Simulation summary

According to rev-vdW-DF2, Si in a subsurface interstice of ferromagnetic Ni(100) (energetically most favourable site 2.15–4.3 Å into the slab, at 1.8 Si atoms per square nanometre) (remark: metastable, as a structure with a displaced host atom lies over 1 eV lower) has a maximal displacement magnitude among host atoms of 0.70 Å and a host-lattice strain energy of 3.47 eV.
At the rev-vdW-DF2 level, the O/Ru(0001) penetration TS (the least strongly bound of 10.5 O/nm² adsorbed atoms (6 per cell), the others staying on the surface, on the path between its preferred site in the top 2.15 Å and its preferred site 2.15 to 4.3 Å below the surface) shows a maximum host-atom displacement induced by all O atoms in the cell of 0.34 Å and a total host strain energy E_strain from all O atoms in the cell of 2.80 eV.
According to rev-vdW-DF2, the transition state for diffusion of O into the ferromagnetic Co(0001) surface (the least strongly bound of 4.2 O/nm² adsorbed atoms (2 per cell), the others staying on the surface, on the path between its preferred site in the top 2.15 Å and its preferred site 2.15 to 4.3 Å below the surface) has a maximum host-atom displacement induced by all O atoms in the cell of 0.32 Å and a total host strain energy E_strain from all O atoms in the cell of 1.88 eV.
At the rev-vdW-DF2 level, atomic oxygen incorporated interstitially just below the (110)-oriented W surface (5.3 O/nm² adlayer (3 per cell), weakest-bound atom placed in its most stable position at most 2.15 Å beneath the surface, all others adsorbed) (remark: metastable, as a structure with another adatom moved lies lower) shows a maximum host-atom displacement induced by all O atoms in the cell of 0.73 Å and a total host strain energy E_strain from all O atoms in the cell of 2.38 eV.
At the rev-vdW-DF2 level, H at a subsurface interstitial site of Sc-terminated ScSi(010) (axes c < a < b, the most weakly bound atom of an adsorbed layer of 10.3 H atoms/nm² (6 per cell), with the others left on the surface, most stable site 2.15 to 4.3 Å deep) shows a maximum host-atom displacement induced by all H atoms in the cell of 0.33 Å and a total host strain energy E_strain from all H atoms in the cell of 0.96 eV.
At the rev-vdW-DF2 level, F adsorbed on Ni/Si-terminated NiSi(010) (axes b < a < c, 1.7 F atoms/nm², most stable site) shows a maximal displacement magnitude among host atoms of 0.09 Å and a host-lattice strain energy of 0.07 eV.
According to rev-vdW-DF2, the atomic F adsorbate on the Mo(100) slab (lowest-energy site at a coverage of 1.3 F/nm²) has a maximal displacement magnitude among host atoms of 0.10 Å and a host-lattice strain energy of 0.07 eV.
At the rev-vdW-DF2 level, the transition state for diffusion of H into the Si-terminated hexagonal MoSi2(10-11) surface (between the most favorable on-surface site and the most favorable site in the first 2.15 Å below the surface, 1.4 H atoms/nm²) shows a maximal displacement magnitude among host atoms of 1.20 Å and a host-lattice strain energy of 0.59 eV.